According to ωB97M-V/SMD//B3LYP-D4, the aqueous cleavage of the Ga-As bond of Ga(OH)2(H2O)-AsH2 (a cluster model of GaAs) by OH⁻ (2 further explicit waters, etchant at 1 mol/L, hydrolysis) (remark: this method missed its lab check; the metal has fewer neighbors than in many solids, so may react far more easily than its film; the metal may hold too few waters; ωB97M-V's barriers on metals are below measured ones) has a solvation part of ΔG_act (continuum model, T = 25 °C) of -1.0 kJ/mol and a −TΔS contribution to ΔG‡ at 25 °C of 3.6 kJ/mol.